HSE06 on r2SCAN+rVV10 geometries run on tetragonal ZrO2:Al,V (P42/nmc, 6.25% Al and 6.25% V relative to all cations), stress-free, one quasi-random Zr28Al2V2O64 cell (remark: the same calculation in r2SCAN+rVV10 missed its lab check; the tetragonal cell is distorted, and is tetragonal only on average) finished: energy relative to the monoclinic phase = 8.2 meV per formula unit